crystal & symmetry & functional & result \\
\hline
triclinic C8H24N6NiO4 & P-1 & r²SCAN+rVV10 & hole mass (at 12° from a) 2.3 m_e; hole mass (at 18° from the normal to the ac plane) 7.3 m_e; hole mass (at 6° from the normal to the ab plane) 29 m_e \\
Ag2PdF5 & Immm & r2SCAN & hole mass (along a) 0.17 m_e; hole mass (along b) 11 m_e \\
tetragonal BiYO2I2 & P4mm & r²SCAN+rVV10 & hole mass (in the ab plane) 0.48 m_e \\
monoclinic SnCrRb2Cl6 & C2/m & r²SCAN+U+rVV10 & hole mass (at 25° from the normal to the ab plane) 0.88 m_e; hole mass (along b) 2.4 m_e; hole mass (at 5° from [10−1]) 7.1 m_e \\
monoclinic WTaO5 & C2/c & r²SCAN+U & hole mass (along c) 1.4 m_e; hole mass (along b) 5.0 m_e \\
tetragonal Ni4Ti2ZrSb4 & I-42m & r2SCAN & hole mass (in the ab plane) 1.1 m_e; hole mass (along c) 1.5 m_e \\
NaBa3FeO6 & R-3c & r²SCAN+U & hole mass (in the ab plane) 5.4 m_e; hole mass (along c) 4.2 m_e \\
Ca3IrO6 & R-3 & r2SCAN & hole mass (in the ab plane) 8.0 m_e; hole mass (along c) 7.8 m_e \\
BaWO4 & I41/amd & r2SCAN & hole mass (in the ab plane) 3.7 m_e; hole mass (along c) 4.7 m_e \\
orthorhombic Rb3O2F2 & Immm & r2SCAN & hole mass (along b) 2.9 m_e \\
monoclinic NH4Sm(C2O4)(SO4)·H2O & P2_1/c & r²SCAN+rVV10 & hole mass (at 8° from a) 9.8 m_e; hole mass (along b) 26 m_e; hole mass (at 8° from the normal to the ab plane) 49 m_e \\
C9H14ClNO4S2 & P-1 & r²SCAN+rVV10 & hole mass (at 5° from b) 4.6 m_e; hole mass (at 10° from a) 12 m_e \\
triclinic Co3Ca2O8 & P-1 & r²SCAN+U & hole mass (at 4° from [011]) 2.1 m_e; hole mass (along [01−1]) 4.4 m_e; hole mass (at 2° from the normal to the bc plane) 11 m_e \\
monoclinic C9H7Br2NO2 & Cc & r²SCAN+rVV10 & hole mass (along b) 2.0 m_e; hole mass (along a) 9.0 m_e \\
monoclinic C12H12B2F4N4O & P2_1 & r²SCAN+rVV10 & hole mass (along b) 3.0 m_e; hole mass (at 2° from a) 9.9 m_e \\
triclinic C2H4CdN8O2 & P-1 & r²SCAN+rVV10 & hole mass (at 10° from a) 1.6 m_e; hole mass (at 16° from the normal to the ac plane) 3.4 m_e \\
orthorhombic Bi2HfCs2 & Ibam & r²SCAN+rVV10 & hole mass (along c) 0.15 m_e; hole mass (along b) 0.93 m_e; hole mass (along a) 2.7 m_e \\
orthorhombic Li2CsCl2F & Cmcm & r²SCAN+rVV10 & hole mass (along b) 3.0 m_e; hole mass (along c) 3.0 m_e; hole mass (along a) 31 m_e \\
monoclinic BiAg3Y2Se6 & C2/m & r2SCAN & hole mass (along b) 0.20 m_e; hole mass (at 2° from c) 0.24 m_e; hole mass (at 2° from the normal to the bc plane) 12 m_e \\
rhombohedral CuRb3Te2 & R-3c & r²SCAN+rVV10 & hole mass (in the ab plane) 26 m_e; hole mass (along c) 5.0 m_e \\
triclinic Ba2Se3O8 & P-1 & r2SCAN & hole mass (at 22° from [110]) 4.4 m_e; hole mass (at 19° from [101]) 19 m_e; hole mass (at 10° from [1−1−1]) 35 m_e \\
Bi3TiSbO9 & P21 & r2SCAN & hole mass (along a) 3.5 m_e; hole mass (along b) 3.9 m_e; hole mass (normal to the ab plane) 19 m_e \\
YAB (yttrium aluminum borate) & - & r2SCAN & hole mass (in the ab plane) 32 m_e \\
orthorhombic zinc sulphate & Pmn2_1 & r2SCAN & hole mass (along b) 4.4 m_e; hole mass (along c) 4.6 m_e; hole mass (along a) 7.7 m_e \\
Ca2TaWN5 & Cmc21 & r2SCAN & hole mass (along a) 1.2 m_e; hole mass (along c) 1.7 m_e; hole mass (along b) 3.2 m_e \\
Ba6Co11Ga2O26 & P-3m1 & r²SCAN+U & hole mass (in the ab plane) 8.9 m_e \\
rhombohedral HfBa4O6 & R-3c & r2SCAN & hole mass (in the ab plane) 3.1 m_e; hole mass (along c) 0.77 m_e \\
C8H7KO2S & P21/c & r²SCAN+rVV10 & hole mass (along b) 9.1 m_e; hole mass (at 4° from the normal to the ab plane) 14 m_e; hole mass (at 4° from a) 36 m_e \\
rhombohedral chromium sesquisulfide & R-3m & r²SCAN+rVV10 & hole mass (in the ab plane) 1.9 m_e; hole mass (along c) 2.0 m_e \\
tetragonal VZrBa2O6 & I4/mmm & r²SCAN+U & hole mass (in the ab plane) 3.8 m_e; hole mass (along c) 22 m_e \\
Rb2SnTe5 & I4/mcm & r²SCAN+rVV10 & hole mass (in the ab plane) 1.8 m_e; hole mass (along c) 0.42 m_e \\
monoclinic Cu3Ag5HP4O16 & C2/c & r2SCAN & hole mass (along b) 1.2 m_e; hole mass (along a) 49 m_e \\